Calculated properties

Calculations on C interstitial (C_i) near the interface, nitrided SiO$_2$ on 4H-SiC polar faces (0.6 Å into the amorphous SiO2 from interface 2, the C face, (000-1), of 4H-SiC against nitrided SiO2, bonded to 1 C + 1 O at charge +2, bonded to 1 C + 1 O + 1 Si at charge -2) with HSE06 (remark: one site in one model; one charge is only metastable; includes a wider rearrangement of the stack; this method missed its lab check) yield a thermodynamic charge-state transition energy (+1/0) measured from the valence band top of 4H-SiC of -0.02 eV, a +1/0 transition level below the CBM of 4H-SiC of 3.15 eV, an E(+1/0) − E$_V$, with E$_V$ of amorphous SiO$_2$ of 2.26 eV and a (+1/0) charge transition level below the CBM of amorphous SiO$_2$ of 5.22 eV.